Sc5Mg2NiPd2 (space group P4/mbm) by DFT-r2SCAN → CIELAB lightness 79, CIELAB red-green coordinate a* 1, CIELAB b* 6, CIELAB chroma C* 6
tetragonal Pt2NiMg (space group I4/mmm) by DFT-r2SCAN → CIELAB lightness 81, CIELAB red-green coordinate a* 1, CIELAB b* 0.00, CIELAB chroma C* 1
orthorhombic Ag2Zr3Mg2 (space group Cmmm) by DFT-r2SCAN → CIELAB lightness 86, CIELAB red-green coordinate a* 0.00, CIELAB b* 6, CIELAB chroma C* 6
SrMg3Au2 (space group P6/mmm) by DFT-r2SCAN → CIELAB lightness 91, CIELAB red-green coordinate a* -1, CIELAB b* 5, CIELAB chroma C* 5
tetragonal AuPdNi (space group P4/nmm) by DFT-r2SCAN → CIELAB lightness 84, CIELAB red-green coordinate a* -1, CIELAB b* 3, CIELAB chroma C* 3
cubic PdRhMgY (space group F-43m) by DFT-r2SCAN → CIELAB lightness 80, CIELAB red-green coordinate a* 0.00, CIELAB b* 12, CIELAB chroma C* 12
tetragonal Mo5B2P (space group I4/mcm) by DFT-r2SCAN → CIELAB lightness 83, CIELAB red-green coordinate a* 4, CIELAB b* 9, CIELAB chroma C* 10
tetragonal Pt9NbMg2 (space group P4/mmm) by DFT-r2SCAN → CIELAB lightness 85, CIELAB red-green coordinate a* -1, CIELAB b* 3, CIELAB chroma C* 3
tetragonal SnRh2Sc (space group I4/mmm) by DFT-r2SCAN → CIELAB lightness 73, CIELAB red-green coordinate a* 1, CIELAB b* 3, CIELAB chroma C* 3
TiCu2Au3 (space group P4/mmm) by DFT-r2SCAN → CIELAB lightness 80, CIELAB red-green coordinate a* 2, CIELAB b* 1, CIELAB chroma C* 2
tetragonal Al2Ir2CoMnV2 (space group P-4m2) by DFT-r2SCAN → CIELAB lightness 75, CIELAB red-green coordinate a* 1, CIELAB b* -6, CIELAB chroma C* 6
orthorhombic Ga3AuCa (space group Cmcm) by DFT-r2SCAN → CIELAB lightness 80, CIELAB red-green coordinate a* -2, CIELAB b* 2, CIELAB chroma C* 3
tetragonal PdIr3Y2Si4 (space group P-4m2) by DFT-r2SCAN → CIELAB lightness 77, CIELAB red-green coordinate a* 0.00, CIELAB b* 11, CIELAB chroma C* 11
PrNi9Si2 (space group I41/amd) by DFT-r2SCAN → CIELAB lightness 85, CIELAB red-green coordinate a* -1, CIELAB b* 4, CIELAB chroma C* 4
Pd3Zn2In2 (space group C2/m) by DFT-r2SCAN → CIELAB lightness 79, CIELAB red-green coordinate a* 7, CIELAB b* 13, CIELAB chroma C* 15
BaMg11Al (space group C2/m) by DFT-r2SCAN → CIELAB lightness 92, CIELAB red-green coordinate a* 0.00, CIELAB b* 0.00, CIELAB chroma C* 0.00
tetragonal Pd2SrAsP (space group I4mm) by DFT-r2SCAN → CIELAB lightness 74, CIELAB red-green coordinate a* 5, CIELAB b* 3, CIELAB chroma C* 6
monoclinic Ga8Zn3Sr3 (space group C2/m) by DFT-r2SCAN → CIELAB lightness 84, CIELAB red-green coordinate a* 1, CIELAB b* 4, CIELAB chroma C* 4
Ca2PdAg (space group Fm-3m) by DFT-r2SCAN → CIELAB lightness 88, CIELAB red-green coordinate a* -3, CIELAB b* 23, CIELAB chroma C* 23
tetragonal ordered AuIn0.5Al0.5Se2 (space group I-4) by r2SCAN+rVV10 → CIELAB lightness 62, CIELAB red-green coordinate a* 5, CIELAB b* 8, CIELAB chroma C* 9
cubic ScCu3Te4 (space group P-43m) by r2SCAN+rVV10 → CIELAB lightness 52, CIELAB red-green coordinate a* -6, CIELAB b* -20, CIELAB chroma C* 21
trigonal Ti2RhSr3O9 (space group P-3m1) by DFT-r2SCAN → CIELAB lightness 52, CIELAB red-green coordinate a* 5, CIELAB b* -10, CIELAB chroma C* 12
Sr2Ca2Pd3 (space group C2/m) by DFT-r2SCAN → CIELAB lightness 75, CIELAB red-green coordinate a* 3, CIELAB b* 9, CIELAB chroma C* 10
Zr4TiGa3 (space group Pmm2) by DFT-r2SCAN → CIELAB lightness 77, CIELAB red-green coordinate a* 2, CIELAB b* 3, CIELAB chroma C* 3